{"compound": "gaseous Ti(OtBu)3", "system": "name: tris(tert-butoxo)titanium", "method": "B2GP-PLYP-D3(BJ)//ωB97X-D3(BJ)", "remark": "not checked against measurements", "ionization energy without geometry relaxation [eV]": 6.24, "adiabatic IP [eV]": 5.97, "vertical electron affinity EA_v [eV]": 0.00, "adiabatic electron affinity EA_ad [eV]": 0.05, "negative-ion vertical detachment energy [eV]": 0.18}
{"compound": "gaseous Ir(C2H4)", "system": "name: (ethylene)iridium", "method": "CCSD(T)//ωB97X-D3(BJ)", "remark": "not checked against measurements", "ionization energy without geometry relaxation [eV]": 7.66, "adiabatic IP [eV]": 7.65, "vertical electron affinity EA_v [eV]": 0.81}
{"compound": "gaseous GeCl2(SMe2)", "system": "name: dichloro(dimethyl sulfide)germanium", "method": "ωB97M-V//ωB97X-D3(BJ)", "remark": "not checked against measurements", "ionization energy without geometry relaxation [eV]": 8.94, "adiabatic IP [eV]": 8.40, "adiabatic electron affinity (optimised anion fragmented but still loosely held together) [eV]": 0.99, "anion VDE (anion is a weakly bound complex of fragments) [eV]": 1.92}
{"compound": "gaseous RhO(OH)", "system": "name: hydroxooxorhodium", "method": "PBE0-D3(BJ)//ωB97X-D3(BJ)", "remark": "not checked against measurements", "ionization energy without geometry relaxation [eV]": 9.48, "adiabatic IP [eV]": 9.36, "vertical electron affinity EA_v [eV]": 1.86, "adiabatic electron affinity EA_ad [eV]": 2.22, "negative-ion vertical detachment energy [eV]": 2.61}